Calculated properties

| formula | symmetry | method | remark | result |
|---|---|---|---|---|
| Pt10CuNi | Imm2 | PBEsol | - | mean density of states in a window of roughly ±0.4 eV centred on E_F 1.541 states/eV per atom; electron spin polarization in an energy window around E_F -10.92 %; polycrystalline shear modulus in the Voigt-Reuss-Hill approximation 66.48 GPa; modulus of elasticity (Hill average) 184.0 GPa; maximum zone-centre vibrational frequency of the computational cell 199.3 1/cm; maximum spin magnetic moment on a single atom 0.700 Bohr magnetons |
| CdLaYAl | F-43m | r2SCAN | without LO-TO splitting | maximum zone-center phonon frequency (no LO-TO splitting) 201 1/cm |